MnPt2Se6, sheet | PBEsol | maximum local spin moment 2.997 μ_B
K3CrH6 (110) surface (Fm-3m, cubic), 5.9 Å film | BLYP | maximum local spin moment 2.686 μ_B